Within r²SCAN, a (111)-oriented B2 NiSi surface [Pm-3m] (no spin) is found to have a workfunction of 4.71 eV. Experiment gives NiSi (Pnma) a work function of 4.84 eV (approximate value). Within HSE, O3 Ra1 Zr1 [Pm-3m] is found to have a calculated direct band gap of 4.85 eV. NaSn2Sb2 [C2/m] was studied in r²SCAN, where its V/N equals 31.1 A^3/atom. Within r²SCAN, Y4Ir5 [P63/mmc] (remark: the magnetic order is undecided) is found to have a maximum atomic magnetic moment μ_max of 0.22 μ_B, a μ0M of 0.00 T, a magnitude of the spin polarization at the Fermi level of 0.00 % and an energy by which FM order is favored over the best competing order of 0.0 meV per magnetic atom. Within r²SCAN, Sn2 Ti1 [Fddd] is found to have a rigidity modulus of 37 GPa and a modulus of elasticity of 95 GPa. Within r²SCAN, the (118) surface of V5B6 [I41/amd] is found to have a surface energy per unit area of 3.37 J m-2. Within r²SCAN, Ca1 Mn1 O5 Si1 [C2/c] is found to have a rigidity modulus of 73 GPa and a modulus of elasticity of 189 GPa. Li3Ag9Te2 [P-3] was studied in r²SCAN, where its net magnetic moment μ equals 0.00 Bohr magnetons per atom. Rb3Mg3CH3Br8 [Pnma] was studied in r2SCAN+rVV10, where its crystal density equals 3.69 g/cm³, its decomposition energy (negative if stable) equals 47 meV/atom and its cohesive energy equals 3.32 eV/atom. Within r²SCAN, La22 O1 Te46 Th1 Y1 [P1] is found to have a crystal density of 6.65 g/cm³, a decomposition energy (negative if stable) of 49 meV/atom, a cohesive energy of 4.51 eV/atom and a Fermi-level density of states of 0.11 per eV per atom. Within r²SCAN, Al3HS4 [C2] is found to have a crystal density of 2.08 g/cm³, a decomposition energy (negative if stable) of 103 meV/atom and a cohesive energy of 4.06 eV/atom. Within r2SCAN+D4, N2 Pt1 Th2 [P-3m1] is found to have a rigidity modulus of 51 GPa and a modulus of elasticity of 136 GPa.